[DFT-r2SCAN] Ba2Cu5Zn5 (space group Pmmm): states at the Fermi level = 0.47 per eV per atom
[DFT-r2SCAN] Pt₂CaBa₃O₉ (space group C2/c): density = 7.30 g/cm³
[DFT-r2SCAN] SnIn₂S₄ (space group Cmcm): field gradient Vzz (In) = -6.88 ×10²¹ V/m², field gradient's asymmetry (In) = 0.53, quadrupole coupling size (In) = 128 MHz, highest NQR line (In) = 20.9 MHz, field gradient Vzz (Sn) = 14.3 ×10²¹ V/m², field gradient's asymmetry (Sn) = 0.21
[r²SCAN+rVV10] C₉H₁₆O₄ (space group C2/c): nearest neighbours (H–O) = 1.01 Å, nearest neighbours (C–H) = 1.09 Å, nearest neighbours (C–O) = 1.23 Å